Computed values

At the DFT (r2SCAN) level, cubic Al2V3N (P4_132) shows a stiffness coefficient c11 of 369 GPa, a stiffness coefficient c12 of 127 GPa and a stiffness coefficient c44 of 141 GPa. According to DFT (r2SCAN), tetragonal Ga4Ag8La (I4/mmm) has a ħω_p of 4.94 eV, a √⟨v_F²⟩ of 7.18 ×10⁵ m/s, a resistivity–mean free path product (ρλ) of 15.5 ×10⁻¹⁶ Ω m², a minimum plasma frequency of 4.46 eV, a max. plasma freq. of 5.79 eV and an electrical resistivity times electron mean free path (ρ·λ) for transport along the best axis of 12.2 ×10⁻¹⁶ Ω m². According to DFT (r2SCAN), Ta3Ru (Cmcm) has an electronic DOS at the Fermi energy of 0.46 per eV per atom. According to DFT (r2SCAN), hexagonal Ir2RhMg3Y3 (P-62m) has a 4d-projected local density of states at the Fermi level per eV per yttrium atom of 0.62, a 4d-projected local density of states at the Fermi level per eV per rhodium atom of 0.23 and a 5d-projected local density of states at the Fermi level per eV per iridium atom of 0.32.